Calculated properties

DFT-PBEsol run on substitutional Mo on Al sites at the Σ3 (111)[1-10] STGB in CsCl-structured NiAl, number of solute atoms per unit GB area = 1.76 nm⁻² (remark: not checked against measurements) finished: most-stable-site segregation energy, bulk NiAl same-site reference, negative when bound = -0.74 eV